Simulation summary

Calculations on V_O–F complex near the a-HfO2/a-SiO2 interface (1.5 Å into the a-SiO2 from interface 1) with TASK (remark: one site in one model; a metastable level in HSE06; the same calculation in HSE06 missed its lab check) yield an E_t − E_v (+1/0), a-HfO2 of 4.50 eV and an E_t − E_v (0/-1), a-HfO2 of 4.20 eV.